Y4RuIr (P21/c, no. 14) by r²SCAN => yttrium 4d density of states at the Fermi energy per eV per yttrium atom 0.46, ruthenium 4d density of states at the Fermi energy per eV per ruthenium atom 0.19, iridium 5d density of states at the Fermi energy per eV per iridium atom 0.11